First-principles data

Task: estimate the r2SCAN result for Cu_{i} in monoclinic hafnium oxide (global-minimum configuration found for each charge state) (remark: the supercell may bias an open shell's anisotropy; not checked against measurements).
Answer: biaxial strain coefficient of the formation energy ((001) plane, tensile strain positive) in charge state +2, Fermi energy at the valence-band maximum -115 meV/% and strain sensitivity of the charged-state formation energy at the VBM, q = +2, uniaxial tensile stress along [100], signed per unit tensile strain -32 meV/%

Task: estimate the r2SCAN result for an O atom (bonded to 1 In and 3 Ga; 3.26 Å from the defect) at an O vacancy (charge +2; the missing O was bonded to 3 Ga; nearest metals Ga at 2.0 Å, Ga at 2.2 Å, Ga at 2.3 Å, Ga at 3.2 Å and Ga at 3.9 Å) in a-InGaO (In:Ga = 1:5) (remark: not checked against measurements; a learned potential made the glass; without the cell's charged background, about 0.2 eV higher per unit of positive charge; with the core hole its sign may differ).
Answer: initial-state O 1s core-level binding energy shift relative to the O average in the defect-free film -0.19 eV and initial-state oxygen 1s core-electron binding energy minus that of the same atom without the defect 0.15 eV